rev-vdW-DF2//r²SCAN+rVV10 run on model SiOCH: methylated a-SiO2, 2.8 Si-CH3 nm⁻², 1.4 OH nm⁻², pentanenitrile adsorbed, in-plane cell area 1.45 nm² (remark: not checked against measurements; one patch of a glass that a learned potential made; the slab may have a lower form) finished: molecular adsorption energy (negative if bound) = -0.85 eV